Calculated properties

compound & space group & method & result \\
\hline
orthorhombic BiY4P2 & Cmcm, No. 63 & r²SCAN+rVV10 & C11 139 GPa; C12 55.1 GPa; C13 37.2 GPa; C22 106 GPa; C23 59.4 GPa; C33 122 GPa \\
CoFe3Cr2(PO4)6 & R3 & r²SCAN+U & C15 -1.1 GPa \\
Y2GeAs & Cmcm & r2SCAN & C44 31.8 GPa; C55 89.9 GPa; C66 47.5 GPa \\
triclinic Mn7F18 & P-1, No. 2 & r²SCAN+U & C24 -9.7 GPa; C25 -1.9 GPa; C26 -9.2 GPa; C34 -6.5 GPa; C35 -5.0 GPa; C36 0.9 GPa \\
orthorhombic Rh2GeSb & Pmc2_1, No. 26 & r2SCAN & C11 236 GPa; C12 112 GPa; C13 118 GPa; C22 209 GPa; C23 107 GPa; C33 275 GPa \\
monoclinic Cu2SrBa3 & C2/m, No. 12 & r²SCAN+rVV10 & C44 8.5 GPa; C55 6.7 GPa; C66 7.3 GPa; C15 3.6 GPa; C25 -0.5 GPa; C35 2.4 GPa \\
monoclinic GaPSe2S2 & C2, No. 5 & r²SCAN+rVV10 & C11 40.5 GPa; C12 29.4 GPa; C13 9.9 GPa; C22 48.9 GPa; C23 25.7 GPa; C33 47.5 GPa \\
triclinic VBiBaO5 & P-1, No. 2 & r2SCAN & C24 6.8 GPa; C25 3.3 GPa; C26 -20.2 GPa; C34 -12.0 GPa; C35 12.6 GPa; C36 19.5 GPa \\